At the PET-OMAD-S (machine-learned potential) level, NbRu2Al (P4/mmm) (+4.5% shear strain between [110] and [001]) shows a wavenumber of the lowest-lying optical phonon at the Brillouin zone centre (negative if imaginary) of 161.8 1/cm.